compound  space group  system  method  remark  result
Pb3GeO5  P21  Tl on Pb's site, site 2a at 0.01 0 0.02  r²SCAN with HSE06 band edges  -  unpaired electrons (charge +1) 0.00; unpaired electrons (charge 0) 1; unpaired electrons (charge -1) 0.00
Zn4Se3S  P-43m, #215  Se_i center  r²SCAN with HSE06 band edges  -  unpaired electrons (charge +2) 0.00; unpaired electrons (charge +1) 1; unpaired electrons (charge 0) 0.00
BaThBr6  Pmma, #51  v_Br center, 2f position, fractional coordinates 0.25, 0.5, 0.04  r²SCAN+rVV10 with HSE06 band edges  further charges may be stable  unpaired electrons (charge +1) 0.00; unpaired electrons (charge 0) 1
β-Li3TaO4  C2/c  N on O's site, site 8f at 0.17 0.38 0.86  r²SCAN with HSE06 band edges  -  unpaired electrons (charge +3) 0.00; unpaired electrons (charge +2) 1; unpaired electrons (charge +1) 0.00; unpaired electrons (charge 0) 1; unpaired electrons (charge -1) 0.00
GaAlN2  I-42d, #122  v_N center  r²SCAN with HSE06 band edges  -  unpaired electrons (charge +3) 0.00; unpaired electrons (charge +2) 1; unpaired electrons (charge +1) 0.00; unpaired electrons (charge 0) 1; unpaired electrons (charge -1) 0.00
Y3CuSiS7  P63, #173  Si_Cu center  r²SCAN with HSE06 band edges  further charges may be stable  unpaired electrons (charge +3) 0.00; unpaired electrons (charge +2) 1; unpaired electrons (charge +1) 0.00; unpaired electrons (charge -1) 0.00
MgSO4  Pnma, #62  v_Mg center  r²SCAN with HSE06 band edges  -  unpaired electrons (charge -1) 1; unpaired electrons (charge -2) 0.00
GaAlP2  R3m, #160  v_P center, Wyck. 3a, frac. coords. 0 0 0.62  r²SCAN with HSE06 band edges  further charges may be stable  unpaired electrons (charge +3) 0.00; unpaired electrons (charge +1) 0.00; unpaired electrons (charge 0) 1; unpaired electrons (charge -1) 0.00; unpaired electrons (charge -2) 1
AgMg2GaS4  I-42m, #121  v_S center  r²SCAN with HSE06 band edges  -  unpaired electrons (charge +2) 0.00; unpaired electrons (charge 0) 0.00; unpaired electrons (charge -1) 1
BaSr2O3  Immm, #71  v_Sr center  r²SCAN with HSE06 band edges  further charges may be stable  unpaired electrons (charge -1) 1; unpaired electrons (charge -2) 0.00
GaVO4  Cmcm, #63  Va_O center, Wyckoff site 8f, x = 0, y = 0.24, z = 0.03  r²SCAN with HSE06 band edges  further charges may be stable  unpaired electrons (charge +2) 0.00; unpaired electrons (charge +1) 1; unpaired electrons (charge 0) 0.00; unpaired electrons (charge -1) 1
thortveitite (Sc2Si2O7)  C2/m, #12  v_Si center  r²SCAN with HSE06 band edges  further charges may be stable  unpaired electrons (charge +1) 1; unpaired electrons (charge 0) 0.00; unpaired electrons (charge -2) 0.00; unpaired electrons (charge -4) 0.00
h-BN  P63/mmc  interstitial Si  r²SCAN+rVV10 with HSE06 band edges  -  unpaired electrons (charge +2) 0.00; unpaired electrons (charge +1) 1; unpaired electrons (charge 0) 2; unpaired electrons (charge -1) 1; unpaired electrons (charge -2) 0.00
GeAt4O12  P-1  Al on Ge's site  r²SCAN with HSE06 band edges  -  unpaired electrons (charge +2) 1; unpaired electrons (charge +1) 0.00; unpaired electrons (charge -1) 0.00
LaY7O12  C2/c  O vacancy, site 8f at 0.13 0.36 0.03  r²SCAN with HSE06 band edges  -  unpaired electrons (charge +2) 0.00; unpaired electrons (charge +1) 1; unpaired electrons (charge 0) 0.00; unpaired electrons (charge -1) 1; unpaired electrons (charge -2) 2
1T-PtS2  P-3m1  P on S's site  r²SCAN+rVV10 with HSE06 band edges  -  unpaired electrons (charge 0) 1; unpaired electrons (charge -1) 0.00
In2TeSe4  I4/m, #87  As_Te center  r²SCAN+rVV10 with HSE06 band edges  -  unpaired electrons (charge +1) 0.00; unpaired electrons (charge 0) 1; unpaired electrons (charge -1) 0.00
ilmenite-type MgSnO3  R-3, #148  v_Sn center  r²SCAN with HSE06 band edges  -  unpaired electrons (charge -3) 1; unpaired electrons (charge -4) 0.00
WMoS4  P-6m2, #187  v_Mo center  r²SCAN+rVV10 with HSE06 band edges  -  unpaired electrons (charge 0) 0.00; unpaired electrons (charge -1) 1; unpaired electrons (charge -2) 2
Lu2Sn2O7  Fd-3m, #227  Sb_Sn center  r²SCAN with HSE06 band edges  -  unpaired electrons (charge +1) 0.00; unpaired electrons (charge 0) 1; unpaired electrons (charge -1) 0.00
CaAs2O6  P-31m, #162  N_O center  r²SCAN with HSE06 band edges  -  unpaired electrons (charge +1) 2; unpaired electrons (charge 0) 1; unpaired electrons (charge -1) 0.00
Ti2O(PO4)2  P-1, #2  N_O center, on the 2i (0.1, 0.24, 0.21) site  r²SCAN with HSE06 band edges  -  unpaired electrons (charge +1) 2; unpaired electrons (charge 0) 1; unpaired electrons (charge -1) 0.00
ZrP2S6  P42/m, #84  v_S center, Wyckoff position 4j (0.18, 0.84, 0)  r²SCAN with HSE06 band edges  From another starting structure this defect rearranged the whole cell, so a lower form exists, its energies are upper limits, and its levels may be wrong  unpaired electrons (charge +1) 1; unpaired electrons (charge 0) 0.00
CaFe2O4-type SrIn2O4  -  v_In center, on the 4c site with fractional coordinates (0.07, 0.25, 0.39)  r²SCAN with HSE06 band edges  further charges may be stable  unpaired electrons (charge +1) 0.00; unpaired electrons (charge -2) 1; unpaired electrons (charge -3) 0.00